Simulation summary

At the r²SCAN on HSE06 geometries level, B on the Si site paired with S on the C site in 4H-silicon carbide (4H polytype, charge 0, spin 1/2, on the hexagonal site of C and the hexagonal site of Si, about Cs symmetry, nucleus: S with 1 B at 2.09 Å and 3 Si at 2.18 to 2.23 Å, part of the defect, 2.23 Å from the atom with the most spin) (remark: the cell is far too small for this state; sensitive to the k-mesh; the isotropic part lacks core polarization) shows a ³³S hfcc a_iso of 49.3 MHz and a ³³S axial hyperfine coupling constant b (where A∥ = a + 2b) of 1.66 MHz.
According to DD-PBE0 on HSE06 geometries, Al on the Hf site paired with S on the O site in baddeleyite-type hafnia (charge 0, spin 1/2, on the O site with 3 Hf at a mean 2.08 Å, about C1 symmetry, nucleus: S with 1 Al at 2.25 Å, 1 O at 2.28 Å and 3 Hf at 2.56 to 3.02 Å, part of the defect and with the most spin) (remark: this charge is never the stable one; the isotropic part lacks core polarization) has a ³³S hfcc a_iso of 52.1 MHz and a ³³S axial hyperfine coupling constant b (where A∥ = a + 2b) of 48.1 MHz.